Simulation summary

Compound	Space group	Case	Functional	Remark	Result
CuFe₄NiO₈	C2/m	-	r²SCAN	doubtful	length of lattice vector a 10.33 angstrom; lattice parameter b 5.902 angstrom; lattice parameter c 5.866 angstrom; ∠(a, c) of the conventional cell 124.1 degrees
Ru₂Al₃	I4/mmm	substitutional Ti on the Al site (TiAl) (next to 6 Al and 8 Ru), 1 out of 15	PBEsol	-	length of lattice vector a 3.073 angstrom; lattice parameter c 14.34 angstrom; average distance from the dopant site to its 14 nearest neighbors 2.792 angstrom; relative variation of the volume per atom 0.609 %
CsZn₄P₃	P4/mmm	substitutional Al on the Zn site (AlZn), 1 out of 16	r²SCAN	-	length of lattice vector a 4.111 angstrom; lattice parameter c 10.22 angstrom; average distance from the dopant site to its 4 nearest neighbors 2.417 angstrom; relative variation of the volume per atom 0.668 %
CaZnAsCl	-	sheet	r²SCAN	-	length of lattice vector a 4.133 angstrom; separation of the outermost nuclei along the surface normal 9.786 angstrom